DFT-r2SCAN predicts that Pa3HfS4 (Pm-3m) has a shear modulus of 46 GPa and an elastic modulus of 125 GPa.

DFT-r2SCAN predicts that tetragonal BaRuZnSb$_2$ (#129) has a shear modulus of 18 GPa and an elastic modulus of 49 GPa.

DFT-r2SCAN predicts that orthorhombic ZrTaNi (#62) has a shear modulus of 45 GPa and an elastic modulus of 125 GPa.

r2SCAN+rVV10 predicts that hexagonal KPo (#194) has a shear modulus of 8 GPa and an elastic modulus of 21 GPa.

DFT-r2SCAN predicts that orthorhombic IrGe (#36) has a shear modulus of 66.9 GPa and an elastic modulus of 180 GPa.

DFT-r2SCAN gives NbSb (P63/mmc) a shear modulus of 65 GPa and an elastic modulus of 166 GPa.

DFT-r2SCAN predicts that tetragonal TlGaTe$_2$ (#140) has a shear modulus of 14 GPa and an elastic modulus of 36 GPa.

DFT-r2SCAN predicts that MgAl2Ge2 (P-3m1) has a shear modulus of 40 GPa and an elastic modulus of 100 GPa.